First-principles data

| Formula | Symmetry | Case | Method | Result |
|---|---|---|---|---|
| tetragonal ordered Zr₀.₅Ti₀.₅RuTe | P-4m2, tetragonal | temperature: 300 | Boltzmann equation in PET-MAD, on a structure that the potential relaxed and DFT didn't | mean lattice thermal conductivity at 300 K by the Boltzmann equation in a learned potential 11.10 W/(m K); lattice thermal conductivity in its best direction at 300 K by the Boltzmann equation in a learned potential 11.89 W/(m K); lattice thermal conductivity in its worst direction at 300 K by the Boltzmann equation in a learned potential 9.53 W/(m K); ratio of the best direction's lattice thermal conductivity to the worst's at 300 K by the Boltzmann equation in a learned potential 1.25; mean lattice thermal conductivity with one isotope of each element at 300 K by the Boltzmann equation in a learned potential 11.59 W/(m K); mean width of the phonons, as a share of their frequency, at 300 K by the Boltzmann equation in a learned potential 0.50 % |
| β-BiFeO3 | Pnma | gap: HSE06, wavelength: 496, thickness: 200 | r²SCAN+U with independent particles and HSE06's gap | spread of the onset of absorption between polarisations 0.14 eV; absorption coefficient at 496 nm 0.00 per μm; limiting solar efficiency of a film 200 nm thick 3.0 %; electronic permittivity by independent particles 6.69; Abbe number 11.4 |
| rhombohedral GaAl₆Sb₇ | R3, rhombohedral | - | r²SCAN with the gap of HSE06, with independent particles | highest principal refractive index at 1310 nm 3.31 |
| monoclinic Te₈Se | C2, monoclinic | temperature: 300, bands: hse06, doping: 18 | r²SCAN's bands fitted to HSE06's (without spin-orbit coupling) | band gap of the bands used, in HSE06, negative for an overlap 0.93 eV |
| hexagonal TiSe | P6₃/mmc, hexagonal | - | DFT-r2SCAN | largest atomic moment 1.02 μB; magnetisation 0.00 T; size of the spin polarisation at Fermi level 0.00 %; lead of parallel spins over the best other order -47 meV per magnetic atom |
| Cd2GeSiAs4 | I-4 | - | DD-r²SCANH with spin-orbit coupling | calculated band gap 1.0 eV |
| rhombohedral Ca₂P | R-3m, rhombohedral | - | DFT-r2SCAN | volume 34 Å³/atom |
| triclinic Sn₂GeTa₄O₁₃ | P1, triclinic | - | DFT-PBEsol | calculated band gap 2.5 eV |